| Formula | Method | Remark | Result |
|---|---|---|---|
| an amorphous solid of 35.0% As, 65.0% Se by atoms | r2SCAN+rVV10 | a learned potential made the glass | ρ 4.41 g cm⁻³ |
| amorphous (Ta$_{2}$O$_{5}$)$_{0.399}$(HfO$_{2}$)$_{0.601}$ | r2SCAN+rVV10 | a learned potential made the glass | ρ 8.219 g cm⁻³; Young's modulus 114.504 GPa; mean cationic coordination number ⟨CN⟩ 5.951; mean bond length ⟨d⟩ 2.024 angstrom; formation energy -3.297 eV atom⁻¹ |
| amorphous Ge$_{15}$Sb$_{17}$Te$_{47}$S$_{21}$ (at.%) | r2SCAN+rVV10 | a learned potential made the glass | ρ 4.97 g cm⁻³ |
| amorphous Ge15Si14Sb9Se37.8S24.2 | a learned potential | - | ρ 3.510 g cm⁻³; atomic number density ρ$_{0}$ 33.338 atoms/nm³; ⟨r⟩ 2.688 |
| amorphous Sn39Ga37In24 oxide | r2SCAN+rVV10 | a learned potential made the glass | ρ 6.33 g cm⁻³ |
| amorphous (Al$_{2}$O$_{3}$)$_{0.573}$(HfO$_{2}$)$_{0.291}$(La$_{2}$O$_{3}$)$_{0.137}$ | r2SCAN+rVV10 | a learned potential made the glass | ρ 5.00 g cm⁻³ |
| amorphous Si43Te32S25 | r2SCAN+rVV10 | a learned potential made the glass | ρ 3.294 g cm⁻³; Young's modulus 24.289 GPa; ⟨CN⟩ 2.857; mean bond length ⟨d⟩ 2.364 angstrom; formation energy -0.187 eV atom⁻¹ |
| amorphous (Al$_{2}$O$_{3}$)$_{0.626}$(HfO$_{2}$)$_{0.244}$(ZrO$_{2}$)$_{0.13}$ | r2SCAN+rVV10 | a learned potential made the glass | ρ 4.612 g cm⁻³; Young's modulus 163.980 GPa; mean cationic coordination number ⟨CN⟩ 5.060; mean bond length ⟨d⟩ 1.898 angstrom; formation energy -3.347 eV atom⁻¹ |